Calculated properties

optB88-vdW//rev-vdW-DF2 gives TaCpN adsorbed on N-terminated ε-TaN(10-11) (remark: the same calculation in rev-vdW-DF2 missed its lab check) a formation energy taking Ta(s), CH4(g), NH3(g) and H2(g) as the reference states of 2.38 eV.

PBE0-D3(BJ)//ωB97X-D3(BJ) gives the gas-phase dissociative ionization e⁻ + SiMe3(SH) → SiMe2(SH)⁺ + CH3 + 2 e⁻ (remark: not checked against measurements) a thermochemical threshold E_th(0 K) of 10.05 eV.

r2SCAN gives the F-vacancy pair (FO–VO) in monoclinic HfO2 [P21/c] (ground-state configuration in each charge state) (remark: not checked against measurements) a relaxation volume in charge state 0 of -0.4 Å³.

RPBE//r2SCAN+rVV10 predicts that the removal of one surface atom as NH3(g) on rearranged form of amorphous Si3N4 with NH2 and NH, after adsorbing 3.4 HCl per nm² (1.16 nm² cell) (remark: not checked against measurements; a rebuilt layer, which a real surface needn't reach; an upper bound; one patch of a glass that a learned potential made) has a removal energy of the most easily removed site found, with surface species providing any ligands of 0.00 eV.

PBE0-D3(BJ) gives gaseous YCl2(NHtBu) a dipole moment μ of 3.35 D, an ε_HOMO of -7.04 eV, a calculated energy difference between the LUMO and the HOMO of 4.91 eV, a ZPVE of 365.1 kJ/mol, a standard molar entropy at 298 K of 461 J/(mol K) and a harmonic ν̃ of the most intense IR band of 1252 cm-1.

harmonic transition-state theory on rev-vdW-DF2 gives CH2CHCH(CH2)O(ads) → CH2CHCHCH2(ads) + O(ads) on the Ir(111) surface (remark: this method missed its lab check on barriers) a log10 k_fwd (s⁻¹) at 200 °C of 2.7, a log10 k_fwd (s⁻¹) at 300 °C of 4.6, a log10 k_fwd (s⁻¹) at 400 °C of 5.9 and a log10 of the reverse rate constant in s⁻¹ at 300 °C, per site at unit coverages of 0.5.

r2SCAN ΔSCF on r2SCAN+rVV10 geometries gives a C atom (bonded to H and 2 C; the 3rd highest in binding energy of 3 such; one of 2 alike) of gaseous ethylbenzene (PhEt) (molecule in vacuo) a C 1s ionization potential (IP, relative to vacuum, aligned to one experimental line) of 289.99 eV, a C 1s core-level shift with respect to C bound to 4 H atoms in gaseous CH4 of -0.85 eV, an initial-state contribution to the carbon 1s chemical shift from carbon with 4 bonded hydrogen neighbours in CH4 vapour of 0.59 eV and a final-state contribution to the C 1s core-level shift relative to C bonded to 4 H in gas-phase CH4 of -1.44 eV.

LAK with a full core hole on r2SCAN geometries predicts that an O atom (neighbours Zn at 1.95 Å (which has 4 O), Zn at 1.97 Å (3 O), Zn at 2.00 Å (4 O), In at 2.30 Å (5 O); 1.88 Å from the defect) at an O vacancy (charge +2; the missing O was bonded to 1 In and 3 Zn; nearest metals In at 2.0 Å, Zn at 2.4 Å, Zn at 2.4 Å, Zn at 2.5 Å and Zn at 3.1 Å) in amorphous mixed oxide of indium, gallium and zinc in the atomic proportions 1:1:4 (broadening = 1 eV, energy calibrated to expt. ZnO peak) (remark: such values missed their lab check; a learned potential made the glass) has an oxygen K-edge photoabsorption onset (defined by σ reaching 0.25 Mb) of 531.68 eV, an E_centroid (O K-edge XAS, 528–548 eV) of 538.36 eV, a photon energy of the 1st of 4 absorption maxima at the oxygen K edge of 532.8 eV, an O K-edge NEXAFS peak energy (2nd peak out of 4) of 536.3 eV, a photon energy at the 3rd of 4 O K-edge absorption maxima of 538.7 eV and an O K-edge XANES peak energy (peak 4 of 4) of 541.0 eV.